Compound	Symmetry	Functional	Result
cubic Cs₂PaUS₆	Fm3̄m	r2SCAN+rVV10	uranium 5f occupation number per atom 2.8; occupied U 5f band center relative to the valence band maximum -1.03 eV; sulfur 3p occupation number per atom 4.5; occupied S 3p band center relative to the valence band maximum -1.91 eV
cubic Cs₄NaCr₃Br₁₂	Im3̄m	r2SCAN+U+rVV10	cesium 5p occupation number per atom 6.0; barycentre of the filled part of the Cs 5p band referenced to the Fermi energy -7.77 eV; chromium 3d occupation number per atom 4.6; barycentre of the filled part of the Cr 3d band referenced to the Fermi energy -2.59 eV; bromine 4p occupation number per atom 5.6; barycentre of the filled part of the Br 4p band referenced to the Fermi energy -2.78 eV
monoclinic Rb₂AgYF₆	P2₁/c	DFT (r2SCAN)	rubidium 4p occupation number per atom 6.0; occupied Rb 4p band center relative to the valence band maximum -9.47 eV; silver 4d occupation number per atom 10; occupied Ag 4d band center relative to the valence band maximum -0.65 eV; yttrium 4d occupation number per atom 1.0; occupied Y 4d band center relative to the valence band maximum -4.15 eV
MnNi12Si3	P4/mmm	DFT (r2SCAN)	manganese 3d occupation number per atom 5.7; barycentre of the filled part of the Mn 3d band referenced to the Fermi energy -2.67 eV; nickel 3d occupation number per atom 8.8; barycentre of the filled part of the Ni 3d band referenced to the Fermi energy -2.25 eV; silicon 3p occupation number per atom 3.0; barycentre of the filled part of the Si 3p band referenced to the Fermi energy -5.12 eV